First-principles data

| crystal | symmetry | system | theory | result |
|---|---|---|---|---|
| Rh | Fm-3m | complex formed by two interstitial nitrogen atoms, pair at 4.66 Å in a cell of 108 lattice sites, no bridging host atoms, 6 Rh in the first shell of each N | r2SCAN | excess relaxation volume of the pair over the two separated defects combined -0.1 Å^3; maximum host-atom displacement 0.11 Å; Bader charge on N -0.88 e; minimum N-Rh distance 1.99 Å |
| Ir | Fm-3m | Ru-O complex (substitutional Ru and off-center substitutional O on two Ir sites), 108-site supercell, pair separation 2.96 Å, lattice-site separation 2.72 Å, 1 common host neighbor, O coordinated by 3 Ir | r2SCAN | excess relaxation volume of the pair over the two separated defects combined 0.1 Å^3; maximum host-atom displacement 0.11 Å; Bader charge on Ru 0.38 e; minimum Ru-Ir distance 2.67 Å; displacement of Ru from the ideal lattice site 0.03 Å; Bader charge on O -0.79 e |